Simulation summary

PET-OMAD-S (machine-learned potential) predicts that triclinic ordered Cs0.5K0.5SbS0.5Se1.5 in #1 has a shear modulus (Hill average) of 6.90 GPa, a Young's modulus (Hill average) of 17.42 GPa, a highest zone-centre vibration of the computed cell of 313.0 cm⁻¹, an energy of mixing from K2Sb2SSe3 and Cs2Sb2SSe3 in the P1 structure of 18.39 meV/atom, a Poisson's ratio (Hill average) of 0.263 and a longitudinal speed of sound in a polycrystal of 2.319 km/s.